Computed values

formula, symmetry, system, functional, remark, result, experiment
Ba3In2N4, "C2/c, #15", compare: mixture, RPBE, -, V0 (RPBE) 21.39 A^3/atom; energy of formation E_f at the RPBE level -0.101 eV per atom, -
Ti2TaO2N, Pmm2, (012) surface, DFT-r2SCAN, -, specific surface energy 2.1 J m⁻², -
Rb3Mo2O8, C2/c, -, r²SCAN+U, -, formation energy from the elements -2.0 eV per atom, -
Mg7Be8InS16, P1, -, DFT-r2SCAN, -, clamped-ion permittivity ε∞ computed with the r2SCAN functional 4.97, -
CaSmPt2, "Amm2, #38", -, DFT-r2SCAN, -, volume 23 A^3/atom, -
ThHfO4, C2/c, (010) surface, DFT-r2SCAN, -, ionization potential (IP) 7.0 eV, -
Ta2Al2GeSi(001) surface, "Amm2, #38", -, DFT-r2SCAN, -, specific surface energy 1.4 J m⁻², -
CuAu3Al2, Pmc21, (102) surface, DFT-r2SCAN, -, H adsorption energy (r2SCAN) -0.03 eV; energy of adsorption of CO (r²SCAN meta-GGA) -0.73 eV; atomic hydrogen adsorption energy minus CO adsorption energy from the r²SCAN meta-GGA 0.70 eV, -
Na2Ba2O3, "R-3m, #166", -, DFT-HSE06, -, theoretical energy gap 4.2 eV, -
V3Ni10Cu5Pb2, Amm2, -, DFT-r2SCAN, -, formation energy from the elements -0.1 eV per atom, -
Ca2BiI, "I4_1/amd, #141", -, r²SCAN+rVV10, -, volume 34 A^3/atom, -
Ca4TiN4, "P-1, #2", -, HSEsol, -, theoretical energy gap 2.5 eV, -
Pb5HfSi4O15, P1, -, DFT-r2SCAN, -, bulk modulus K 39 GPa, -
CaMgBiI, "P3m1, #156", -, DFT-HSE06, -, theoretical Eg^dir 1.86 eV; theoretical energy gap including spin-orbit interaction 1.29 eV, -
K2Sn2O3, "Pmmn, #59", -, r²SCAN+rVV10, -, density ρ 4.23 g/cm³; ΔE vs. competing phases -47 meV per atom; cohesive energy of the solid 4.11 eV per atom, "K2Sn2O3 (rhombohedral, R-3m): density 3.98 g/cm³"
SrCa2ONF, "Pnma, #62", -, DFT-HSE06, -, theoretical energy gap 3.3 eV, -
Sr3SnO5(001) surface, "Imma, #74", -, DFT-r2SCAN, -, specific surface energy 0.9 J m⁻², -
HfGeO4, I41/a, -, r²SCAN+rVV10, -, rigidity modulus 106 GPa; tensile modulus 278 GPa, -
Hg2TeSe, "R3m, #160", -, r²SCAN+rVV10, -, elongation of the equilibrium morphology 1.09; ECS flatness 1; dominant facet family's share of the equilibrium crystal shape (ECS) area 51 %; Wulff-averaged surface energy 0.26 J m⁻²; formation energy of a 5-nanometer particle -0.112 eV per atom; degree of sphericity of the equilibrium crystal habit 0.92, -
Mg2HfSn3I14, "P1, #1", -, DFT-HSE06, -, formation energy from the elements -0.8 eV per atom, -
Na2AgMoCl6, "P-31c, #163", -, r²SCAN+rVV10, -, net magnetization 0.0 μB/atom, -
Co2NbIn, "Fm-3m, #225", -, DFT-r2SCAN, -, volume 14 A^3/atom, -
GaTe, "R3m, #160", interstitial H atom, "r²SCAN+rVV10, against HSE06's band edges", -, position of the defect's donor level below E_CBM 0.78 eV; energy of the defect's acceptor level (E_VBM = 0) 0.20 eV; energy separation between the deepest defect level and the nearest band edge 0.20 eV; H⁺ interstitial formation energy at the valence band edge 1.51 eV, -
MgNi3N, Pm-3m, -, DFT-r2SCAN, -, volume 11 A^3/atom, -
Pt6B(001) surface, "C2/c, #15", -, DFT-r2SCAN, -, work function Φ 5.7 eV, -
Tl2V2O7, "P2_1/c, #14", -, r²SCAN+U, -, rigidity modulus 14 GPa; tensile modulus 38 GPa, -
CaIn2Pb4, P-1, -, DFT-r2SCAN, -, density ρ 8.84 g/cm³; cohesive energy of the solid 2.77 eV per atom; electronic density of states at the Fermi level N(EF) 0.50 per eV per atom, -
Mg3WO6, "R3, #146", -, DFT-r2SCAN, -, density ρ 5.58 g/cm³; ΔE vs. competing phases 20 meV per atom; cohesive energy of the solid 5.78 eV per atom, -
Zr4C2O3, "R-3m, #166", -, DFT-r2SCAN, -, volume 12 A^3/atom, -
Zr2PtC, Cmcm, -, DFT-PBEsol, -, volume 16 A^3/atom, -
Os3Si4P3(211) surface, "Im-3m, #229", -, DFT-r2SCAN, may be polar, specific surface energy 1.7 J m⁻², -
MgNi2O3, Fm-3m, -, DFT-HSE06, -, volume 9 A^3/atom, -